First-principles data

| Formula | System | Theory | Remark | Thermodynamic transition level ε(+4/+2) referenced to the valence band maximum of monoclinic HfO$_2$ [eV] |
|---|---|---|---|---|
| Hf_i near the m-HfO$_2$(001)/a-SiO$_2$ interface | site in a-SiO$_2$ at 1.1 Å from interface no. 2, coordinated by 5 O in the +4 state and by 6 O in the -2 state | TASK | one site in one model; includes a wider rearrangement of the stack; the defect moves or rebonds away from this site; not converged with the cell's size; the same calculation in HSE06 missed its lab check | 3.38 |